Calculated properties

HSE06 (on a learned potential's structures, which DFT didn't relax again where its forces were small, with any size correction from that potential's own relaxations, and in HSE06's lattice) run on Ba₈ZrTi₇O₂₄ (space group I4mm) (remark: here with no correction for the supercell's size) finished: O vacancy migration barrier along the lowest-energy path (HSE06) = 0.65 eV
HSE06 (on a learned potential's structures, which DFT didn't relax again where its forces were small, with any size correction from that potential's own relaxations, and in HSE06's lattice) run on NiAs-type BaO (space group P6₃/mmc) (remark: here with no correction for the supercell's size) finished: O vacancy migration barrier along the lowest-energy path (HSE06) = 0.19 eV
HSE06 (on a learned potential's structures, which DFT didn't relax again where its forces were small, with any size correction from that potential's own relaxations, and in HSE06's lattice) run on LN-type ZnSnO₃ finished: O vacancy migration barrier along the lowest-energy path (HSE06) = 0.90 eV
a search for hops corrected in HSE06 (with a learned potential, which alone relaxed some or all structures) run on Sr₄CuFe₃O₁₂ (space group Im3̄m) (remark: here with no correction for the supercell's size) finished: O vacancy migration barrier along the lowest-energy path (HSE06) = 0.36 eV
HSE06 (on a learned potential's structures, which DFT didn't relax again where its forces were small, with any size correction from that potential's own relaxations, and in HSE06's lattice) run on inverse trirutile Cr2WO6 (space group P42/mnm) (remark: here with no correction for the supercell's size) finished: O vacancy migration barrier along the lowest-energy path (HSE06) = 1.94 eV
a search for hops corrected in HSE06 (with a learned potential, which alone relaxed some or all structures) run on Ba₃Ta₄O₁₂ (space group Im3̄m) finished: O vacancy migration barrier along the lowest-energy path (HSE06) = 2.36 eV
HSE06 (on a learned potential's structures, which DFT didn't relax again where its forces were small, with any size correction from that potential's own relaxations, and in HSE06's lattice) run on cubic perovskite SrTiO₃ finished: O vacancy migration barrier along the lowest-energy path (HSE06) = 0.44 eV
a search for hops corrected in HSE06 (with a learned potential, which alone relaxed some or all structures) run on Sc₆ReO₁₂ (space group R3̄) (remark: here with no correction for the supercell's size) finished: O vacancy migration barrier along the lowest-energy path (HSE06) = 0.97 eV
a search for hops corrected in HSE06 (with a learned potential, which alone relaxed some or all structures) run on BaNb₂O₆ (space group Pbam), ion: O, by: vacancy, directions: 1 (remark: here with no correction for the supercell's size) finished: O vacancy migration barrier along the lowest-energy path (HSE06) = 0.51 eV
HSE06 (on a learned potential's structures, which DFT didn't relax again where its forces were small, with any size correction from that potential's own relaxations, and in HSE06's lattice) run on Hg₂NiTeO₆ (space group R3̄) (remark: here with no correction for the supercell's size) finished: O vacancy migration barrier along the lowest-energy path (HSE06) = 1.51 eV
a search for hops corrected in HSE06 (with a learned potential, which alone relaxed some or all structures) run on Dy₂HfO₅ (space group P1̄), ion: O, by: vacancy, directions: 1 (remark: here with no correction for the supercell's size) finished: O vacancy migration barrier along the lowest-energy path (HSE06) = 1.03 eV
a search for hops corrected in HSE06 (with a learned potential, which alone relaxed some or all structures) run on SrCu₃Sn₄O₁₂ (space group Im3̄), ion: O, by: vacancy, directions: 1 (remark: here with no correction for the supercell's size) finished: O vacancy migration barrier along the lowest-energy path (HSE06) = 0.94 eV